Calculated properties

1. a-In–Ga–Zn–O with cation ratio In:Ga:Zn = 5:1:6, O atom (bonded to 2 In and 2 Zn; 3.26 Å from the defect) at interstitial H (charge +1; as a hydroxyl; nearest metals Zn at 2.3 Å, Zn at 2.5 Å, In at 2.5 Å, In at 2.7 Å and In at 2.9 Å): r2SCAN meta-GGA (remark: not checked against measurements; a learned potential made the glass; without the cell's charged background, about 0.2 eV higher per unit of positive charge; with the core hole its sign may differ) initial-state oxygen 1s core-electron binding energy minus its mean value in the film without defects 0.03 eV, initial-state chemical shift of the O 1s XPS binding energy from the same atom's defect-free value 0.12 eV
2. low-density amorphous InGaZnO4 (4.75 g/cm³), O atom (bonded to 1 Ga and 2 Zn; 3.96 Å from the defect) at interstitial H (charge -1; as H on metal; nearest metals Zn at 1.6 Å, Zn at 1.7 Å, Ga at 3.7 Å, In at 3.8 Å and Zn at 3.9 Å): r2SCAN meta-GGA (remark: not checked against measurements; a learned potential made the glass; usually not the lowest form at this charge; includes a lasting rearrangement of the glass; without the cell's charged background, about 0.2 eV higher per unit of positive charge; with the core hole its sign may differ) initial-state oxygen 1s core-electron binding energy minus its mean value in the film without defects -0.17 eV, initial-state chemical shift of the O 1s XPS binding energy from the same atom's defect-free value 0.03 eV
3. amorphous In-Zn mixed oxide with a molar In-to-Zn ratio of 5:1, O atom (bonded to 3 In and 1 Zn; 3.20 Å from the defect) at an O vacancy holding one H (charge +1; as H on metal; the missing O was bonded to 4 In; nearest metals In at 2.0 Å, In at 2.2 Å, In at 2.8 Å, In at 3.0 Å and In at 3.6 Å): r2SCAN meta-GGA (remark: not checked against measurements; a learned potential made the glass; without the cell's charged background, about 0.2 eV higher per unit of positive charge; with the core hole its sign may differ) initial-state oxygen 1s core-electron binding energy minus its mean value in the film without defects 0.12 eV, initial-state chemical shift of the O 1s XPS binding energy from the same atom's defect-free value -0.05 eV
4. amorphous Ga-Zn mixed oxide with a molar Ga-to-Zn ratio of 5:1, O atom (bonded to 3 Ga; 2.82 Å from the defect) at an O vacancy holding one H (charge -1; as H on metal; the missing O was bonded to 2 Ga and 2 Zn; nearest metals Ga at 1.4 Å, Ga at 1.7 Å, Ga at 2.1 Å, Ga at 3.0 Å and Ga at 3.6 Å): r2SCAN meta-GGA (remark: not checked against measurements; a learned potential made the glass; metals trap two of the electrons, and in HSE06 such forms are almost never as stable as charge +1; without the cell's charged background, about 0.2 eV higher per unit of positive charge; with the core hole its sign may differ) initial-state oxygen 1s core-electron binding energy minus its mean value in the film without defects 0.16 eV, initial-state chemical shift of the O 1s XPS binding energy from the same atom's defect-free value -0.19 eV
5. a-In–Ga–Zn–O with cation ratio In:Ga:Zn = 1:4:1, O atom (bonded to 1 In and 2 Ga; 2.03 Å from the defect) at an O vacancy (charge +2; the missing O was bonded to 1 In and 2 Ga; nearest metals Ga at 1.7 Å, Ga at 2.1 Å, In at 2.8 Å, Zn at 3.0 Å and Ga at 3.4 Å): r2SCAN meta-GGA (remark: not checked against measurements; a learned potential made the glass; without the cell's charged background, about 0.2 eV higher per unit of positive charge; with the core hole its sign may differ) initial-state oxygen 1s core-electron binding energy minus its mean value in the film without defects 0.19 eV, initial-state chemical shift of the O 1s XPS binding energy from the same atom's defect-free value -0.08 eV
6. a-In–Ga–Zn–O with cation ratio In:Ga:Zn = 1:3:2, O atom (bonded to 2 Ga and 1 Zn; to 1 In and 2 Ga without the defect; 3.53 Å from the defect) at interstitial H (charge -1; as a hydroxyl; nearest metals Ga at 2.4 Å, Zn at 2.6 Å, In at 3.0 Å, Ga at 3.1 Å and Zn at 3.3 Å): r2SCAN meta-GGA (remark: not checked against measurements; a learned potential made the glass; metals trap two of the electrons, and in HSE06 such forms are almost never as stable as charge +1; includes a lasting rearrangement of the glass; without the cell's charged background, about 0.2 eV higher per unit of positive charge; with the core hole its sign may differ) initial-state oxygen 1s core-electron binding energy minus its mean value in the film without defects -0.35 eV, initial-state chemical shift of the O 1s XPS binding energy from the same atom's defect-free value -0.31 eV
7. a-In–Ga–Zn–O with cation ratio In:Ga:Zn = 2:1:3, O atom (bonded to 3 Zn; 3.22 Å from the defect) at an O vacancy (charge 0; the missing O was bonded to 1 In, 1 Ga and 2 Zn; nearest metals Zn at 1.7 Å, In at 1.7 Å, Ga at 2.0 Å, Zn at 2.4 Å and Zn at 3.5 Å): r2SCAN meta-GGA (remark: not checked against measurements; a learned potential made the glass; it may ionize in a larger cell; includes a lasting rearrangement of the glass; with the core hole its sign may differ) initial-state oxygen 1s core-electron binding energy minus its mean value in the film without defects -0.31 eV, initial-state chemical shift of the O 1s XPS binding energy from the same atom's defect-free value -0.16 eV
8. amorphous In-Ga-Zn oxide (In:Ga:Zn = 1:1:4), O atom (bonded to 4 Zn; 3.67 Å from the defect) at an O vacancy (charge +2; the missing O was bonded to 1 In, 1 Ga and 1 Zn; nearest metals Ga at 1.9 Å, In at 2.1 Å, Zn at 2.3 Å, Zn at 3.2 Å and Zn at 3.3 Å): r2SCAN meta-GGA (remark: not checked against measurements; a learned potential made the glass; includes a lasting rearrangement of the glass; without the cell's charged background, about 0.2 eV higher per unit of positive charge; with the core hole its sign may differ) initial-state oxygen 1s core-electron binding energy minus its mean value in the film without defects -0.21 eV, initial-state chemical shift of the O 1s XPS binding energy from the same atom's defect-free value -0.28 eV
9. amorphous In-Zn mixed oxide with a molar In-to-Zn ratio of 1:5, O atom (bonded to 4 Zn; 3.23 Å from the defect) at interstitial H (charge -1; as H on metal; nearest metals Zn at 1.6 Å, Zn at 1.7 Å, Zn at 2.7 Å, Zn at 2.7 Å and Zn at 2.8 Å): r2SCAN meta-GGA (remark: not checked against measurements; a learned potential made the glass; usually not the lowest form at this charge; without the cell's charged background, about 0.2 eV higher per unit of positive charge; with the core hole its sign may differ) initial-state oxygen 1s core-electron binding energy minus its mean value in the film without defects -0.27 eV, initial-state chemical shift of the O 1s XPS binding energy from the same atom's defect-free value -0.01 eV
10. amorphous In-Ga oxide (In:Ga = 1:2), O atom (bonded to 2 In and 1 Ga; 3.72 Å from the defect) at interstitial H (charge +1; as a hydroxyl; nearest metals Ga at 2.5 Å, In at 2.6 Å, In at 2.6 Å, In at 2.9 Å and In at 2.9 Å): r2SCAN meta-GGA (remark: not checked against measurements; a learned potential made the glass; includes a lasting rearrangement of the glass; without the cell's charged background, about 0.2 eV higher per unit of positive charge; with the core hole its sign may differ) initial-state oxygen 1s core-electron binding energy minus its mean value in the film without defects -0.07 eV, initial-state chemical shift of the O 1s XPS binding energy from the same atom's defect-free value -0.08 eV
11. amorphous In-Zn mixed oxide with a molar In-to-Zn ratio of 1:1, O atom (bonded to 1 In and 2 Zn; 3.90 Å from the defect) at interstitial H (charge +1; as a hydroxyl; nearest metals In at 2.5 Å, In at 2.7 Å, In at 2.7 Å, Zn at 2.8 Å and Zn at 2.9 Å): r2SCAN meta-GGA (remark: not checked against measurements; a learned potential made the glass; includes a lasting rearrangement of the glass; without the cell's charged background, about 0.2 eV higher per unit of positive charge; with the core hole its sign may differ) initial-state oxygen 1s core-electron binding energy minus its mean value in the film without defects -0.40 eV, initial-state chemical shift of the O 1s XPS binding energy from the same atom's defect-free value 0.51 eV
12. a-In–Ga–Zn–O with cation ratio In:Ga:Zn = 1:2:1, O atom (bonded to 1 In and 2 Ga; 3.43 Å from the defect) at an O vacancy (charge +2; the missing O was bonded to 2 In and 1 Ga; nearest metals In at 2.4 Å, Ga at 2.6 Å, Ga at 2.8 Å, In at 3.0 Å and Ga at 3.2 Å): r2SCAN meta-GGA (remark: not checked against measurements; a learned potential made the glass; without the cell's charged background, about 0.2 eV higher per unit of positive charge; with the core hole its sign may differ) initial-state oxygen 1s core-electron binding energy minus its mean value in the film without defects -0.09 eV, initial-state chemical shift of the O 1s XPS binding energy from the same atom's defect-free value 0.26 eV
13. amorphous In-Ga mixed oxide with a molar In-to-Ga ratio of 1:5, O atom (bonded to 3 Ga; 3.75 Å from the defect) at interstitial H (charge -1; as a hydroxyl; nearest metals Ga at 2.3 Å, Ga at 2.4 Å, In at 2.6 Å, Ga at 2.8 Å and Ga at 3.0 Å): r2SCAN meta-GGA (remark: not checked against measurements; a learned potential made the glass; metals trap two of the electrons, and in HSE06 such forms are almost never as stable as charge +1; without the cell's charged background, about 0.2 eV higher per unit of positive charge; with the core hole its sign may differ) initial-state oxygen 1s core-electron binding energy minus its mean value in the film without defects -0.38 eV, initial-state chemical shift of the O 1s XPS binding energy from the same atom's defect-free value 0.02 eV
14. a-In–Ga–Zn–O with cation ratio In:Ga:Zn = 2:2:1, O atom (bonded to 1 In, 1 Ga and 2 Zn; 3.45 Å from the defect) at interstitial H (charge -1; as a hydroxyl; nearest metals Zn at 2.3 Å, Ga at 2.4 Å, Ga at 2.4 Å, In at 2.8 Å and In at 2.9 Å): r2SCAN meta-GGA (remark: not checked against measurements; a learned potential made the glass; it may ionize in a larger cell; metals trap two of the electrons, and in HSE06 such forms are almost never as stable as charge +1; without the cell's charged background, about 0.2 eV higher per unit of positive charge; with the core hole its sign may differ) initial-state oxygen 1s core-electron binding energy minus its mean value in the film without defects 0.18 eV, initial-state chemical shift of the O 1s XPS binding energy from the same atom's defect-free value 0.09 eV
15. a-In2O3, O atom (bonded to 3 In; to 4 In without the defect; 3.86 Å from the defect) at interstitial H (charge -1; as a hydroxyl; nearest metals In at 2.6 Å, In at 2.7 Å, In at 2.8 Å, In at 2.8 Å and In at 3.1 Å): r2SCAN meta-GGA (remark: not checked against measurements; a learned potential made the glass; it may ionize in a larger cell; metals trap two of the electrons, and in HSE06 such forms are almost never as stable as charge +1; includes a lasting rearrangement of the glass; without the cell's charged background, about 0.2 eV higher per unit of positive charge; with the core hole its sign may differ) initial-state oxygen 1s core-electron binding energy minus its mean value in the film without defects -0.66 eV, initial-state chemical shift of the O 1s XPS binding energy from the same atom's defect-free value -0.74 eV
16. a-In–Ga–Zn–O with cation ratio In:Ga:Zn = 1:3:6, O atom (bonded to 1 In, 2 Ga and 1 Zn; 2.83 Å from the defect) at interstitial H (charge -1; as H on metal; nearest metals Ga at 1.6 Å, Zn at 2.0 Å, Zn at 2.1 Å, Zn at 3.2 Å and Zn at 3.3 Å): r2SCAN meta-GGA (remark: not checked against measurements; a learned potential made the glass; usually not the lowest form at this charge; without the cell's charged background, about 0.2 eV higher per unit of positive charge; with the core hole its sign may differ) initial-state oxygen 1s core-electron binding energy minus its mean value in the film without defects 0.54 eV, initial-state chemical shift of the O 1s XPS binding energy from the same atom's defect-free value -0.09 eV
17. amorphous In-Ga oxide (In:Ga = 1:1), O atom (bonded to 3 In and 1 Ga; 3.62 Å from the defect) at interstitial H (charge -1; as H on metal; nearest metals Ga at 1.5 Å, In at 1.9 Å, In at 3.1 Å, Ga at 3.2 Å and Ga at 3.2 Å): r2SCAN meta-GGA (remark: not checked against measurements; a learned potential made the glass; usually not the lowest form at this charge; without the cell's charged background, about 0.2 eV higher per unit of positive charge; with the core hole its sign may differ) initial-state oxygen 1s core-electron binding energy minus its mean value in the film without defects 0.21 eV, initial-state chemical shift of the O 1s XPS binding energy from the same atom's defect-free value -0.24 eV
18. amorphous In-Ga-Zn oxide (In:Ga:Zn = 10:1:1), O atom (bonded to 3 In; 1.61 Å from the defect) at interstitial H (charge -1; as a hydroxyl; nearest metals In at 2.6 Å, In at 2.6 Å, In at 2.8 Å, In at 2.9 Å and In at 3.0 Å): r2SCAN meta-GGA (remark: not checked against measurements; a learned potential made the glass; it may ionize in a larger cell; metals trap two of the electrons, and in HSE06 such forms are almost never as stable as charge +1; includes a lasting rearrangement of the glass; without the cell's charged background, about 0.2 eV higher per unit of positive charge; with the core hole its sign may differ) initial-state oxygen 1s core-electron binding energy minus its mean value in the film without defects 0.05 eV, initial-state chemical shift of the O 1s XPS binding energy from the same atom's defect-free value 0.27 eV
19. a-In–Ga–Zn–O with cation ratio In:Ga:Zn = 3:1:2, O atom (bonded to 2 In and 1 Ga; 3.79 Å from the defect) at an O vacancy holding two H (charge 0; as two H on metals; the missing O was bonded to 2 In and 1 Ga; nearest metals Ga at 1.8 Å, In at 2.1 Å, In at 2.4 Å, Ga at 3.4 Å and Zn at 3.5 Å): r2SCAN meta-GGA (remark: not checked against measurements; a learned potential made the glass; with the core hole its sign may differ) initial-state oxygen 1s core-electron binding energy minus its mean value in the film without defects -0.18 eV, initial-state chemical shift of the O 1s XPS binding energy from the same atom's defect-free value -0.06 eV
20. a-In–Ga–Zn–O with cation ratio In:Ga:Zn = 5:1:3, O atom (bonded to 1 In and 3 Zn; 3.59 Å from the defect) at an O vacancy holding one H (charge +1; as H on metal; the missing O was bonded to 3 In and 1 Zn; nearest metals Zn at 1.6 Å, In at 2.1 Å, In at 2.6 Å, Zn at 3.0 Å and In at 3.0 Å): r2SCAN meta-GGA (remark: not checked against measurements; a learned potential made the glass; without the cell's charged background, about 0.2 eV higher per unit of positive charge; with the core hole its sign may differ) initial-state oxygen 1s core-electron binding energy minus its mean value in the film without defects -0.12 eV, initial-state chemical shift of the O 1s XPS binding energy from the same atom's defect-free value -0.35 eV
21. amorphous In-Ga mixed oxide with a molar In-to-Ga ratio of 2:1, O atom (bonded to 4 In; 4.00 Å from the defect) at interstitial H (charge +1; as a hydroxyl; nearest metals In at 2.6 Å, In at 2.6 Å, In at 2.9 Å, In at 3.2 Å and Ga at 3.4 Å): r2SCAN meta-GGA (remark: not checked against measurements; a learned potential made the glass; without the cell's charged background, about 0.2 eV higher per unit of positive charge; with the core hole its sign may differ) initial-state oxygen 1s core-electron binding energy minus its mean value in the film without defects 0.27 eV, initial-state chemical shift of the O 1s XPS binding energy from the same atom's defect-free value 0.32 eV
22. a-In–Ga–Zn–O with cation ratio In:Ga:Zn = 2:3:1, O atom (of a hydroxyl; neighbours Ga at 2.01 Å (which has 5 O), Ga at 2.10 Å (5 O), Ga at 2.17 Å (5 O); H at 0.969 Å; 0.97 Å from the defect) at an O vacancy holding two H (charge +2; as one H on metal and a hydroxyl; the missing O was bonded to 1 In and 2 Ga; nearest metals Ga at 2.0 Å, In at 2.0 Å, Ga at 2.5 Å, Zn at 3.5 Å and Ga at 3.5 Å): r2SCAN meta-GGA (remark: not checked against measurements; a learned potential made the glass; without the cell's charged background, about 0.2 eV higher per unit of positive charge; with the core hole its sign may differ) initial-state oxygen 1s core-electron binding energy minus its mean value in the film without defects 0.57 eV, initial-state chemical shift of the O 1s XPS binding energy from the same atom's defect-free value 1.41 eV
23. amorphous In-Ga oxide (In:Ga = 3:1), O atom (bonded to 2 In and 2 Ga; 3.39 Å from the defect) at interstitial H (charge +1; as a hydroxyl; nearest metals Ga at 2.4 Å, In at 2.5 Å, Ga at 2.5 Å, In at 2.5 Å and In at 2.6 Å): r2SCAN meta-GGA (remark: not checked against measurements; a learned potential made the glass; the structure isn't a minimum in HSE06; without the cell's charged background, about 0.2 eV higher per unit of positive charge; with the core hole its sign may differ) initial-state oxygen 1s core-electron binding energy minus its mean value in the film without defects 0.14 eV, initial-state chemical shift of the O 1s XPS binding energy from the same atom's defect-free value 0.38 eV
24. amorphous In-Zn mixed oxide with a molar In-to-Zn ratio of 2:1, O atom (bonded to 3 In and 1 Zn; to 2 In and 1 Zn without the defect; 2.97 Å from the defect) at an O vacancy holding one H (charge -1; as H on metal; the missing O was bonded to 3 In; nearest metals In at 1.5 Å, In at 2.1 Å, In at 2.4 Å, Zn at 2.4 Å and In at 3.6 Å): r2SCAN meta-GGA (remark: not checked against measurements; a learned potential made the glass; it may ionize in a larger cell; metals trap two of the electrons, and in HSE06 such forms are almost never as stable as charge +1; includes a lasting rearrangement of the glass; without the cell's charged background, about 0.2 eV higher per unit of positive charge; with the core hole its sign may differ) initial-state oxygen 1s core-electron binding energy minus its mean value in the film without defects 0.31 eV, initial-state chemical shift of the O 1s XPS binding energy from the same atom's defect-free value 0.48 eV